DFT results

Crystal & Space group & Case & Functional & Remark & Result \\
\hline
MnIr$_{4}$Al$_{5}$ & P4/mmm, tetragonal & - & LDA & - & magnetic moment 0.1 μB per atom \\
Zn$_{3}$STe$_{2}$ & P3m1, trigonal & +1% uniaxial strain along [1-100], other dimensions held & PBEsol & doubtful: the gap is so narrow that the bands may be inverted & electron effective mass 0.11 electron masses \\
KIrS$_{2}$ & R$\bar{3}$m, rhombohedral & - & PBEsol & - & electron effective mass 0.38 electron masses \\
LaSO & Cmce, orthorhombic & - & PBEsol+D3(BJ) & - & electron effective mass 0.60 electron masses \\